| crystal | space group | theory | ΔH_f [eV/atom] |
|---|---|---|---|
| antiperovskite Sr3PbO | Pm-3m | r2SCAN | -1.7 |
| KV4O2F5 | Pmm2 | r2SCAN+U | -2.6 |
| CaCoSi2O6 pyroxene | - | PBE | -2.4 |
| Na2CuAs | Cmcm | r2SCAN+rVV10 | -0.4 |
| Cs2AlClF4 | I4/mcm | r2SCAN | -3.2 |
| Rb2CoPdF6 | P4/mmm | r2SCAN+U | -2.4 |
| Cs2CoGaO4 | P1 | r2SCAN+rVV10 | -1.8 |
| Mg2Ag | Imma | r2SCAN | -0.1 |